DFT results

amorphous SiN:H containing 20 at.% hydrogen (modeled as Si44N62H26), one NH3 molecule / rev-vdW-DF2 on r2SCAN+rVV10 geometries (remark: not checked against measurements; the glass is a bond-switching model; for the intact gas, which may also react with the glass; in some cells a lower path may be missing, or counted from a lower form of the glass) / median percolation barrier for diffusion through 5 glass cells, each measured from its deepest site 2.49 eV
Si46N32C26H28 model of a-SiCN:H at 21 at% H, one CH4 molecule / r2SCAN+rVV10 (remark: not checked against measurements; the glass is a bond-switching model; for the intact gas, which may also react with the glass; in some cells counted from a lower form of the glass) / median percolation barrier for diffusion through 5 glass cells, each measured from its deepest site 2.85 eV / ZPE-corrected diffusion barrier (highest point on the lowest-barrier path through the glass, relative to the most stable site, median of 5 cells) 2.94 eV